First-principles data

aqueous cleavage of the Si-O bond of Si(C2H5)(OH)2-OSiH3 (a cluster model of a low-k film or a silane's monolayer) by F⁻, microsolvated by 3 extra waters, 1 mol/L etchant, associative route by r2SCAN-D4/SMD//B3LYP-D4 (remark: this method missed its lab check; the change with temperature is unreliable) → per-bond log10 TST rate (rate in s⁻¹) for 1 M etchant at T = 80 °C 1.9
aqueous hydrolysis of the Si-N bond of Si(OH)3-NH2 (Si3N4 cluster model) assisted by ethylenediamine (EDA), microsolvated by 3 extra waters, 1 mol/L etchant, associative route by PBE0-D3(BJ)/SMD//B3LYP-D4 (remark: this method missed its lab check; the change with temperature is unreliable; ωB97M-V's Si-N barriers are far below those from measured etch rates) → per-bond log10 TST rate (rate in s⁻¹) for 1 M etchant at T = 80 °C 5.5
aqueous cleavage of the Si-N bond of Si(OSi(OH)3)(OH)2-NHSiH3 (a cluster model of nitride with silica on it) by water (helped by H3PO4), microsolvated by 3 extra waters, 1 mol/L etchant, associative route by PBE0-D3(BJ)/SMD//B3LYP-D4 (remark: this method missed its lab check; the change with temperature is unreliable; ωB97M-V's Si-N barriers are far below those from measured etch rates) → per-bond log10 TST rate (rate in s⁻¹) for 1 M etchant at T = 80 °C 5.6, per-bond log10 TST rate (rate in s⁻¹) for 1 M etchant at T = 160 °C 4.7
Si–Si bond cleavage in the silicon cluster model Si(SiH3)F2-SiH3 by two HF molecules in aqueous solution, 3 extra explicit H2O, [preassociated etchant] = 1 M, associative mechanism by ωB97M-V/C-PCM//B3LYP-D4 (remark: this method missed its lab check; the change with temperature is unreliable) → per-bond log10 TST rate (rate in s⁻¹) for 1 M preassociated etchant at T = 80 °C -4.3
aqueous cleavage of the Si-O bond of Si(OSi(OH)3)F2-OSi(OH)3 (a cluster model of SiO2) by H3PO4, microsolvated by 3 extra waters, 1 mol/L etchant, associative route by LC-ωPBE-D3(BJ)/SMD//B3LYP-D4 (remark: this method missed its lab check; the change with temperature is unreliable) → per-bond log10 TST rate (rate in s⁻¹) for 1 M etchant at T = 80 °C 4.6, per-bond log10 TST rate (rate in s⁻¹) for 1 M etchant at T = 160 °C 3.9
the aqueous cleavage of the Si-O bond of Si(OH)3-OSiH3 (a cluster model of SiO2) by acetic acid, 3 further explicit waters, etchant at 1 mol/L, associative path by PBE0-D3(BJ)/SMD//B3LYP-D4 (remark: this method missed its lab check; the change with temperature is unreliable) → per-bond log10 TST rate (rate in s⁻¹) for 1 M etchant at T = 80 °C -0.3
aqueous cleavage of the In-O bond of In(OH)2(H2O)-OSn(OH)3 (a cluster model of an oxide of In, Ga, Zn or Sn, such as IGZO or ITO) by HF2⁻, plus 3 explicit H2O, etchant conc. 1 M, route beginning with attachment of the incoming group to the metal by LC-ωPBE-D3(BJ)/SMD//B3LYP-D4 (remark: this method missed its lab check; the change with temperature is unreliable; rough, as its top isn't a saddle; the metal has fewer neighbors than in many solids, so may react far more easily than its film; the metal may hold too few waters; ωB97M-V's barriers on metals are below measured ones; forms with a further bridge, which can be much lower, were left out) → per-bond log10 TST rate (rate in s⁻¹) for 1 M etchant at T = 80 °C 8.0
Si–F cleavage through H3PO4-assisted water attack on Si(OH)3-F in aqueous solution, microsolvated by 3 extra waters, 1 mol/L etchant, associative route by PBE0-D3(BJ)/SMD//B3LYP-D4 (remark: this method missed its lab check; the change with temperature is unreliable) → per-bond log10 TST rate (rate in s⁻¹) for 1 M etchant at T = 80 °C 0.5, per-bond log10 TST rate (rate in s⁻¹) for 1 M etchant at T = 160 °C 0.7
hydrolysis of the Ge–Sn bond in the GeSn cluster model Ge(OH)3-SnH3 by H2O in aqueous solution, associative route in pure H₂O, 3 explicit waters in addition to the reactants by LC-ωPBE-D3(BJ)/SMD//B3LYP-D4 (remark: this method missed its lab check; the change with temperature is unreliable) → log10 of the Eyring rate constant per bond (s⁻¹) in pure water at 80 °C -9.5, log10 of the Eyring rate constant per bond (s⁻¹) in pure water at 160 °C -7.2
the aqueous cleavage of the Si-O bond of SiF3-OSi(OH)3 (a cluster model of SiO2) by H2PO4⁻, 3 further explicit waters, etchant at 1 mol/L, associative path by r2SCAN-D4/SMD//B3LYP-D4 (remark: this method missed its lab check; the change with temperature is unreliable) → per-bond log10 TST rate (rate in s⁻¹) for 1 M etchant at T = 80 °C 7.4, per-bond log10 TST rate (rate in s⁻¹) for 1 M etchant at T = 160 °C 8.3
scission of the silicon–oxygen bond in SiF3-OGe(OH)3 (a molecular model for the oxide of SiGe) by HF in water, microsolvated by 3 extra waters, 1 mol/L etchant, associative route by r2SCAN-D4/SMD//B3LYP-D4 (remark: this method missed its lab check; the change with temperature is unreliable) → per-bond log10 TST rate (rate in s⁻¹) for 1 M etchant at T = 80 °C 7.9
acid hydrolysis of the Si–O bond in Si(OH)3-OGa(OH)2(H2O) (gallium silicate cluster model) with H3O⁺ in aqueous solution, microsolvated by 3 extra waters, 1 mol/L etchant, associative route by PBE0-D3(BJ)/SMD//B3LYP-D4 (remark: this method missed its lab check; the change with temperature is unreliable; the metal has fewer neighbors than in many solids, so may react far more easily than its film; the metal may hold too few waters; forms with a further bridge, which can be much lower, were left out) → per-bond log10 TST rate (rate in s⁻¹) for 1 M etchant at T = 80 °C 3.4, per-bond log10 TST rate (rate in s⁻¹) for 1 M etchant at T = 160 °C 2.9
HF2⁻-mediated Ge–Si bond scission in the SiGe model cluster Ge(SiH3)(OH)2-SiH3 in water, 1 further explicit water, etchant at 1 mol/L, associative path by DLPNO-CCSD(T)/CBS//B3LYP-D4 plus ωB97M-V/SMD solvation (remark: this method missed its lab check; the change with temperature is unreliable; rough, as its top isn't a saddle; with so few waters the separated reactants lie too high, so the etchant seems too reactive; ωB97M-V's barriers for Ge and SiGe are far above those from measured etch rates) → per-bond log10 TST rate (rate in s⁻¹) for 1 M etchant at T = 80 °C -9.2
aqueous cleavage of the Si-O bond of Si(CH3)3-OSi(OH)3 (a cluster model of a silylated oxide or low-k film) by F⁻, microsolvated by 3 extra waters, 1 mol/L etchant, associative route by LC-ωPBE-D3(BJ)/SMD//B3LYP-D4 (remark: this method missed its lab check; the change with temperature is unreliable) → per-bond log10 TST rate (rate in s⁻¹) for 1 M etchant at T = 80 °C -4.0
aqueous cleavage of the Si-N bond of Si(NH2)3-NHSiH3 (a cluster model of silicon nitride) by NH2OH (by its O), microsolvated by 3 extra waters, 1 mol/L etchant, associative route by r2SCAN-D4/SMD//B3LYP-D4 (remark: this method missed its lab check; the change with temperature is unreliable; ωB97M-V's Si-N barriers are far below those from measured etch rates) → per-bond log10 TST rate (rate in s⁻¹) for 1 M etchant at T = 80 °C 2.8
Si-N bond breaking by aqueous NH4⁺/HF2⁻ etchant in the Si nitride model cluster SiF3-N(SiH3)2, 3 extra explicit H2O, [preassociated etchant] = 1 M, associative mechanism by ωB97M-V/C-PCM//B3LYP-D4 (remark: this method missed its lab check; the change with temperature is unreliable; rough, as its top isn't a saddle; ωB97M-V's Si-N barriers are far below those from measured etch rates) → per-bond log10 TST rate (rate in s⁻¹) for 1 M preassociated etchant at T = 80 °C 6.2
the aqueous cleavage of the In-N bond of In(OH)F(H2O)-NHIn(OH)2(H2O) (a cluster model of InN) by HF2⁻, 3 further explicit waters, etchant at 1 mol/L, a path on which the metal first binds the new group by PBE0-D3(BJ)/SMD//B3LYP-D4 (remark: this method missed its lab check; the change with temperature is unreliable; the metal has fewer neighbors than in many solids, so may react far more easily than its film; the metal may hold too few waters; ωB97M-V's barriers on metals are below measured ones; forms with a further bridge, which can be much lower, were left out) → per-bond log10 TST rate (rate in s⁻¹) for 1 M etchant at T = 80 °C 2.4
aqueous reaction of HCl with Si(OH)3–NH2 (a molecular model of silicon nitride) to cleave the Si–N linkage, 3 extra explicit H2O, [preassociated etchant] = 1 M, associative mechanism by r2SCAN-D4/SMD//B3LYP-D4 (remark: this method missed its lab check; the change with temperature is unreliable; ωB97M-V's Si-N barriers are far below those from measured etch rates) → per-bond log10 TST rate (rate in s⁻¹) for 1 M preassociated etchant at T = 80 °C 5.3
aq. HO2⁻ oxidation of Si(SiH3)2(OH)-SiH3 (Si-Si bond, Si cluster model), without extra explicit H₂O, c(etchant) = 1 mol/L, stepwise oxidation route by PBE0-D3(BJ)/SMD//B3LYP-D4 (remark: this method missed its lab check; the change with temperature is unreliable; with so few waters the separated reactants lie too high, so the etchant seems too reactive) → per-bond log10 TST rate (rate in s⁻¹) for 1 M etchant at T = 80 °C 5.3
aqueous cleavage of the Si-O bond of SiF2-O in the ring SiF2O(SiH2O) (a cluster model of strained SiO2) by acid hydrolysis with H3O⁺, microsolvated by 3 extra waters, 1 mol/L etchant, associative route by PBE0-D3(BJ)/SMD//B3LYP-D4 (remark: this method missed its lab check; the change with temperature is unreliable; rough, as its top isn't a saddle; probably too high, as the hydronium must stay beside the bond) → per-bond log10 TST rate (rate in s⁻¹) for 1 M etchant at T = 80 °C 6.3, per-bond log10 TST rate (rate in s⁻¹) for 1 M etchant at T = 160 °C 6.0
the aqueous cleavage of the Si-C bond of Si(OH)3-CH2NH2 (a cluster model of a low-k film, as made or after a plasma) by acid hydrolysis with H3O⁺, 3 further explicit waters, etchant at 1 mol/L, associative path by ωB97M-V/C-PCM//B3LYP-D4 (remark: this method missed its lab check; the change with temperature is unreliable) → per-bond log10 TST rate (rate in s⁻¹) for 1 M etchant at T = 80 °C -11.3, per-bond log10 TST rate (rate in s⁻¹) for 1 M etchant at T = 160 °C -7.0
the aqueous cleavage of the Si-Ge bond of Si(GeH3)(OH)2-GeH3 (a cluster model of SiGe) by H2F3⁻, 3 further explicit waters, etchant at 1 mol/L, associative path by r2SCAN-D4/SMD//B3LYP-D4 (remark: this method missed its lab check; the change with temperature is unreliable; ωB97M-V's barriers for Ge and SiGe are far above those from measured etch rates) → per-bond log10 TST rate (rate in s⁻¹) for 1 M etchant at T = 80 °C 4.8
cleavage of the Si–N bond by H3PO4 in water for the Si(CH3)3-NHSiH3 cluster model of SiCN, microsolvated by 3 additional H2O, c(etchant) = 1 mol/L, direct path without an adduct by PBE0-D3(BJ)/SMD//B3LYP-D4 (remark: this method missed its lab check; the change with temperature is unreliable; ωB97M-V's Si-N barriers are far below those from measured etch rates) → per-bond log10 TST rate (rate in s⁻¹) for 1 M etchant at T = 80 °C 3.8, per-bond log10 TST rate (rate in s⁻¹) for 1 M etchant at T = 160 °C 3.6
aqueous reaction of H3PO4 with Si(NHSiH3)2(OH)–NHSiH3 (a molecular model of silicon nitride) to cleave the Si–N linkage, microsolvated by 3 extra waters, 1 mol/L etchant, associative route by ωB97M-V/C-PCM//B3LYP-D4 (remark: this method missed its lab check; the change with temperature is unreliable; the vibrations don't confirm a saddle; ωB97M-V's Si-N barriers are far below those from measured etch rates) → per-bond log10 TST rate (rate in s⁻¹) for 1 M etchant at T = 80 °C 4.1, per-bond log10 TST rate (rate in s⁻¹) for 1 M etchant at T = 160 °C 3.6